Simulation summary

* rhombohedral ScInO<sub>3</sub> (R3), Ge substituting for In (Ge<sub>In</sub>) (site 1 of 2), 1 in 8: DFT (PBEsol) (remark: doubtful) total spin magnetic moment of the cell 0.340 μB, maximum spin magnetic moment on a single atom 0.011 μB
* AlSBr (C2/m), Ge substituting for Al, 1 in 12: SCAN+rVV10 total spin magnetic moment of the cell 1 μB, maximum spin magnetic moment on a single atom 0.214 μB
* SrHfO3 (R-3c), Nb substituting for Hf, 1 in 6: r2SCAN meta-GGA total spin magnetic moment of the cell 1 μB, maximum spin magnetic moment on a single atom 0.515 μB
* thortveitite-type Sc<sub>2</sub>Ge<sub>2</sub>O<sub>7</sub>, Cd substituting for Sc (Cd<sub>Sc</sub>), 1 in 6: r2SCAN meta-GGA total spin magnetic moment of the cell 1 μB, maximum spin magnetic moment on a single atom 0.154 μB
* tetragonal MgAg<sub>2</sub>GeO<sub>4</sub> (I-4), Au substituting for Mg (Au<sub>Mg</sub>), 1 in 4: r2SCAN meta-GGA total spin magnetic moment of the cell 0.999 μB, maximum spin magnetic moment on a single atom 0.198 μB
* monoclinic LaLuNb<sub>2</sub>O<sub>8</sub> (P2), F substituting for O (F<sub>O</sub>) (site 1 of 4), 1 in 16: DSH total spin magnetic moment of the cell 1 μB, maximum spin magnetic moment on a single atom 0.501 μB
* monoclinic CuWO<sub>4</sub> (P2<sub>1</sub>/c), Nb substituting for W (Nb<sub>W</sub>), 1 in 4: r2SCAN+D3(BJ) (remark: not the ground state) total spin magnetic moment of the cell 4.994 μB, maximum spin magnetic moment on a single atom 0.932 μB
* scheelite-type YVO4 (I41/a), H substituting for O, 12.5% H: WC total spin magnetic moment of the cell 1 μB, maximum spin magnetic moment on a single atom 0.874 μB
* Zr3Ni4Bi2Sb2 (Fmm2), V substituting for Zr (site 2 of 2), 1 in 9: vdW-DF-C09 total spin magnetic moment of the cell 0.980 μB, maximum spin magnetic moment on a single atom 1.083 μB
* double perovskite Ba2YSbO6 (Fm-3m), Mo substituting for Sb, 1 in 4: r2SCAN meta-GGA total spin magnetic moment of the cell 1 μB, maximum spin magnetic moment on a single atom 0.616 μB
* RbGd2CuS4 (Cmcm), Lu substituting for Gd, 12.5% Lu: r2SCAN meta-GGA total spin magnetic moment of the cell 49 μB, maximum spin magnetic moment on a single atom 6.989 μB
* tetragonal Rb<sub>3</sub>AlF<sub>6</sub> (I4/m), neutral Cu in an interstitial position (Cu<sub>i</sub>), 30-atom cell: DFT (PBEsol) (remark: doubtful: the moment doesn't fit the electron count, so bands are partly filled on this k-mesh) total spin magnetic moment of the cell 0.778 μB, maximum spin magnetic moment on a single atom 0.222 μB
* tetragonal Ra<sub>2</sub>TeF<sub>2</sub> (I4/mmm), As substituting for Te (As<sub>Te</sub>), 1 in 5: BEEF-vdW total spin magnetic moment of the cell 0.999 μB
* rock salt BaO (Fm-3m), Ge substituting for O (Ge<sub>O</sub>), 1 in 27: PBEsol+D3(BJ) total spin magnetic moment of the cell 2 μB, maximum spin magnetic moment on a single atom 0.601 μB
* monoclinic MnC6N6H8O2 (C2/m, No. 12), neutral vacant O site, cell size N_atoms = 46: optB88-vdW total spin magnetic moment of the cell 10 μB, maximum spin magnetic moment on a single atom 4.466 μB
* zinc-blende GaN (F-43m), Cr substituting for Ga, 12.5% Cr: PBEsol+SOC total spin magnetic moment of the cell 2.984 μB, maximum spin magnetic moment on a single atom 2.654 μB, magnitude of the largest atomic orbital magnetic moment 0.038 μB
* rhombohedral LaAlO3 (R-3c), W substituting for La, 1 in 8: optB86b-vdW total spin magnetic moment of the cell 3.002 μB, maximum spin magnetic moment on a single atom 2.176 μB
* monoclinic CuSiO<sub>3</sub> (P2<sub>1</sub>/m), Hf substituting for Cu (Hf<sub>Cu</sub>), 1 in 6: rev-vdW-DF2 (remark: not the ground state) total spin magnetic moment of the cell 3 μB, maximum spin magnetic moment on a single atom 0.499 μB
* cubic AgBC<sub>4</sub>N<sub>4</sub> (P-43m), Ni substituting for Ag (Ni<sub>Ag</sub>), 1 in 4: r2SCAN+rVV10 total spin magnetic moment of the cell 1 μB, maximum spin magnetic moment on a single atom 1.006 μB
* monoclinic In<sub>2</sub>Ga<sub>4</sub>PAs<sub>5</sub> (Cm), neutral As vacancy (V<sub>As</sub>) (site 3 of 5), 36-atom cell: HSE06 hybrid DFT (remark: doubtful) total spin magnetic moment of the cell 0.500 μB, maximum spin magnetic moment on a single atom 0.063 μB
* zinc-blende BeS (F-43m), Br substituting for S, 6.25% Br: HSE06 hybrid DFT (remark: doubtful) total spin magnetic moment of the cell 0.250 μB, maximum spin magnetic moment on a single atom 0.012 μB
* tetragonal ordered Mg<sub>0.25</sub>Cd<sub>0.25</sub>Zn<sub>0.5</sub>O (P-42m), neutral Zn vacancy (V<sub>Zn</sub>), 32-atom cell: DFT-LDA total spin magnetic moment of the cell 1.948 μB, maximum spin magnetic moment on a single atom 0.307 μB
* plattnerite (PbO<sub>2</sub>), Lu substituting for Pb (Lu<sub>Pb</sub>), 25% Lu: DFT (PBEsol) (remark: doubtful: the moment doesn't fit the electron count, so bands are partly filled on this k-mesh) total spin magnetic moment of the cell 0.875 μB, maximum spin magnetic moment on a single atom 0.166 μB
* c-In<sub>2</sub>O<sub>3</sub>, Fe substituting for In (Fe<sub>In</sub>) (site 1 of 2), 1 in 16: r2SCAN meta-GGA total spin magnetic moment of the cell 5 μB, maximum spin magnetic moment on a single atom 4.113 μB